Calculated properties

transition-state theory on r²SCAN+rVV10 predicts that 1,3-diisopropylimidazol-2-ylidene adsorbed on amorphous Al₂O₃ surface bearing 7.2 OH groups per nm² (2.22 nm² cell, gas at 10 Pa) (remark: not checked against measurements; one patch of a glass that a learned potential made; the slab has a lower form) has a log10 of the fractional coverage of physisorbed or chemisorbed intact molecules in equilibrium with the gas at 250 °C, not counting reactions of 0.0. transition-state theory on rev-vdW-DF2//r²SCAN+rVV10 predicts that butanoic acid adsorbed on pristine (100) surface of TiN (1.16 nm² cell, gas at 10 Pa) (remark: not checked against measurements) has a log10 of the fractional coverage of physisorbed or chemisorbed intact molecules in equilibrium with the gas at 250 °C, not counting reactions of -3.0. transition-state theory on optB88-vdW//r²SCAN+rVV10 gives bis(ethylbenzene)molybdenum adsorbed on a full inhibitor layer of acetic acid (bound by AcOH + OH* → C2H3O2* + H2O; 3.4 per nm²) on amorphous SiO₂ surface bearing 4.1 OH groups per nm² (1.45 nm² cell, gas at 10 Pa) (remark: not checked against measurements; one patch of a glass that a learned potential made; the slab has a lower form; with estimated vibrations) a log10 of the fractional coverage of physisorbed or chemisorbed intact molecules in equilibrium with the gas at 250 °C, not counting reactions of -6.0. transition-state theory on r²SCAN+rVV10 predicts that bis(ethylcyclopentadienyl)ruthenium adsorbed on a full inhibitor layer of butylphosphonic acid (bound by BuPO3H2 + H* → PC4H10O3* + H2; 5.1 per nm²), less one molecule per cell, on H-capped silicon (100)-(2×1) surface, one H on each atom of the dimers (1.18 nm² cell, gas at 10 Pa) (remark: not checked against measurements; with estimated vibrations) has a log10 of the fractional coverage of physisorbed or chemisorbed intact molecules in equilibrium with the gas at 250 °C, not counting reactions of -7.8. transition-state theory on ωB97M-V//r²SCAN+rVV10 predicts that Mo(CO)6 adsorbed on a full inhibitor layer of CF3COOH (bound by CF3COOH + NH2* → C2O2F3* + NH3; 3.4 per nm²), less one molecule per cell, on amorphous Si₃N₄ surface with 4.3 NH₂ nm⁻² and 4.3 NH nm⁻² (1.16 nm² cell, gas at 10 Pa) (remark: not checked against measurements; one patch of a glass that a learned potential made; the slab has a lower form; with estimated vibrations) has a log10 of the fractional coverage of physisorbed or chemisorbed intact molecules in equilibrium with the gas at 250 °C, not counting reactions of -6.4. transition-state theory on optB88-vdW//r²SCAN+rVV10 predicts that trimethylaluminium adsorbed on Cu (111), bare (0.88 nm² cell, gas at 10 Pa) (remark: not checked against measurements) has a log10 of the fractional coverage of physisorbed or chemisorbed intact molecules in equilibrium with the gas at 250 °C, not counting reactions of -6.0. transition-state theory on HSE06-D3(BJ)//r²SCAN+rVV10 predicts that tricarbonyl(trimethylenemethane)ruthenium adsorbed on a full inhibitor layer of trimethoxy(propyl)silane (bound by Si(nPr)(OMe)3 + H* → SiC5H13O2* + CH4O; 2.5 per nm²), less one molecule per cell, on amorphous HfO2 with 6.7 OH per nm² (1.19 nm² cell, gas at 10 Pa) (remark: not checked against measurements; one patch of a glass that a learned potential made; with estimated vibrations) has a log10 of the fractional coverage of physisorbed or chemisorbed intact molecules in equilibrium with the gas at 250 °C, not counting reactions of -7.2. transition-state theory on rev-vdW-DF2//r²SCAN+rVV10 gives bis(2,4-dimethylpentadienyl)ruthenium adsorbed on a full inhibitor layer of (dimethylamino)trimethylsilane (bound by SiMe3(NMe2) → SiC5H14N* + ½ H2; 1.9 per nm²), less one molecule per cell, on bare Ru(0001) (1.57 nm² cell, gas at 10 Pa) (remark: not checked against measurements; the inhibitors move aside, over an unknown barrier; with estimated vibrations) a log10 of the fractional coverage of physisorbed or chemisorbed intact molecules in equilibrium with the gas at 250 °C, not counting reactions of 0.0. transition-state theory on rev-vdW-DF2//r²SCAN+rVV10 gives H2O adsorbed on a full inhibitor layer of butanal (bound by butanal → C4H7O* + ½ H2; 4.0 per nm²) on bare W(110) (1.48 nm² cell, gas at 10 Pa) (remark: r2SCAN+rVV10 missed its lab check on layers' densities and losses) a log10 of the fractional coverage of physisorbed or chemisorbed intact molecules in equilibrium with the gas at 250 °C, not counting reactions of -7.3. transition-state theory on optB88-vdW//r²SCAN+rVV10 predicts that Mo(CO)6 adsorbed on a full inhibitor layer of hexanethiol (bound by HexSH → C6H13* + S* + ½ H2; 2.6 per nm²) on Mo (110), bare (1.54 nm² cell, gas at 10 Pa) (remark: not checked against measurements; with estimated vibrations) has a log10 of the fractional coverage of physisorbed or chemisorbed intact molecules in equilibrium with the gas at 250 °C, not counting reactions of -5.4.